DFT results

crystal & space group & theory & result \\
\hline
tetragonal Sc$_{3}$Ir$_{2}$Ga & P4/mmm, No. 123 & r2SCAN & occupation n_4p per Ga atom 2.5; occupied Ga 4p band center relative to the Fermi level -2.76 eV \\
monoclinic V$_{5}$Cr$_{5}$Ge$_{6}$ & Cm, No. 8 & r2SCAN & occupation n_4p per Ge atom 3.1; occupied Ge 4p band center relative to the Fermi level -3.93 eV \\
orthorhombic Cs$_{2}$PdAuO$_{4}$ & Amm2, No. 38 & r2SCAN & occupation n_2p per O atom 5.0; normalized first moment of the occupied O 2p projected density of states about the VBM -3.11 eV \\
monoclinic Na$_{3}$NpV$_{2}$S$_{6}$ & C2/m, No. 12 & r2SCAN & occupation n_6d per Np atom 2.4; occupation n_5f per Np atom 4.0; normalized first moment of the occupied Np 5f projected density of states about the VBM -0.97 eV; occupation n_3d per V atom 3.6; normalized first moment of the occupied V 3d projected density of states about the VBM -1.57 eV; occupation n_3p per S atom 4.8 \\